Calculated properties

Formula & Symmetry & System & Functional & Remark & Result \\
\hline
Pt8Zn4Si3Ge & Cm & - & r2SCAN & - & volume 16 Å^3/atom \\
Pt3S2Se2Te2 & C2/m & - & optB88-vdW & - & density of electronic states g(E) within roughly 0.4 eV on either side of the Fermi level 0.261 states/eV per atom \\
Zr2Sn2S7Se & Pm & neutral Zr self-interstitial, 24-atom simulation cell, with respect to the elemental phases & rVV10 & - & E_f -3.7 eV \\
IrPd3Ge2Si2 & Pm & Bi substitutional on Ge (site 1 of 2), 1-in-8 replacement & r2SCAN+SOC & doubtful: it includes the strain energy of another functional's geometry & ΔE_sub 1.7 eV \\
AsP3 & R3m & Si substitutional on As, 1-in-16 replacement & rVV10 & - & density of electronic states g(E) within roughly 0.4 eV on either side of the Fermi level 0.163 states/eV per atom \\
Sr2Cu4SnGe3 & P-4m2 & neutral Sn monovacancy, supercell size: 40 atoms & r2SCAN & - & avg. 1NN radial relaxation around the defect (+ outward, − inward) -0.033 Å; displacement d_max of the most displaced host atom 0.114 Å \\
Mg3Ir2Ag & P4/mmm & (110) surface, 4.5 Å thin film & HSE06 & doubtful: it includes the strain energy of another functional's geometry & surface energy per unit area 1.5 J/m² \\
Ga2Se2Te & I4_1md & Al substitutional on Ga, dopant: Al, 25% & HSE06 & - & theoretical max. energy gap near E_F 2.627 eV; theoretical highest occupied to lowest unoccupied eigenvalue gap 2.627 eV \\
Bi4STe4Se & Cm & - & rev-vdW-DF2 & - & volume 32 Å^3/atom \\
VIrAl2 & Fm-3m & - & OFR2 & - & density of electronic states g(E) within roughly 0.4 eV on either side of the Fermi level 0.544 states/eV per atom; spin polarization around the Fermi energy 58.13 %; maximum local spin moment 2.247 μB \\
Ba3Mg4La & P4/mmm & (110) surface, 14.6 Å thin film & PET-OMAD-S (machine-learned potential) & - & surface energy per unit area 0.4 J/m² \\
TiCoNi2 & P4/mmm & Al substituting for Co, 1 in 8 & PET-OMat-S (machine-learned potential) & - & ΔE_sub -0.6 eV \\
BeZn6S4Te3 & Cm & neutral Zn monovacancy (site 2 of 6), 28-atom simulation cell, with respect to the elemental phases & PET-MAD-S 1.6 (machine-learned potential) & - & E_f 2.4 eV \\
Si15C & Cmm2 & neutral Cu interstitial, 32-atom cell, Si-rich & r2SCAN & - & E_f 1.4 eV \\
Sc5As4Se & Immm & (010) surface, 5.4 Å thin film & HSE06 & - & theoretical energy gap 0.0 eV \\
Sc2SbTe & P4/mmm & (110) surface, 14.5 Å thin film & LDA & - & density of electronic states g(E) within roughly 0.2 eV on either side of the Fermi level 0.553 states/eV per atom \\
In4Al3N7 & I-4m2 & - & PBEsol & - & formation enthalpy -0.6 eV/atom \\
WC-type ZrSe & P-6m2 & neutral interstitial H, supercell size: 54 atoms & PBEsol & - & density of electronic states g(E) within roughly 0.4 eV on either side of the Fermi level 0.219 states/eV per atom \\
TaNbCN & P3m1 & O substitutional on N (site 3 of 3), 1-in-12 replacement & r2SCAN+D3(BJ)-ATM & - & density of electronic states g(E) within roughly 0.4 eV on either side of the Fermi level 0.350 states/eV per atom \\
Cd3HgSe2S2 & Amm2 & - & r2SCAN & - & average nearest-neighbor distance around Se (CN = 4) 2.650 Å \\
NiCu2Al2 & Cm & - & HSE06 & - & theoretical energy gap 0.0 eV \\
Cd8SeTe7 & R3m & - & HSE06 & - & formation enthalpy -0.6 eV/atom \\
In4Ga4P3As5 & P3m1 & Sn substitutional on P (next to 3 Ga and 1 In), 1-in-9 replacement & r2SCAN+D3(BJ)-ATM & - & ΔE_sub 1.4 eV \\
Sc3Pt2Al & Immm & (100) surface, 7.1 Å thin film & r2SCAN & - & surface energy per unit area 1.5 J/m² \\
HfZr3Cl8 & Cm & - & MACE-MPA-0+D3(BJ) (machine-learned potential) & - & bulk modulus K 36 GPa \\
Pr3Tl & Pm-3m & neutral Tl monovacancy, thallium-rich, 32 atoms/cell & PBEsol & - & E_f 2.7 eV \\
Ag4Al & I4/m & (110) surface, 9.0 Å thin film & PBEsol & - & WF 4.2 eV \\
Rh4CuAg4 & Imm2 & - & r2SCAN+rVV10 & doubtful: it includes the strain energy of another functional's geometry & energy of mixing ΔE_mix (reference states: Rh4Cu5 and Rh4Ag5, both in space group I4/mmm) 22.90 meV atom⁻¹ \\
HNiOCl & Cm & Pd substitutional on Ni, 1-in-9 replacement & PBEsol+DMFT & - & max. long-lived d moment (PM state) 1.875 μB; largest unscreened (instantaneous) d-shell local moment 1.908 μB \\
Rb2SrCaAs2 & P-4m2 & S substitutional on As, 1-in-8 replacement & r2SCAN & - & ΔE_sub -0.6 eV \\
CaRhIrSn2 & P4/nmm & (100) surface, 6.6 Å thin film & vdW-DF3-opt1 & doubtful: it includes the strain energy of another functional's geometry & surface energy per unit area 1.2 J/m² \\
L12 DyAl3 & - & (111) surface, 7.3 Å thin film & r2SCAN & - & WF 3.7 eV \\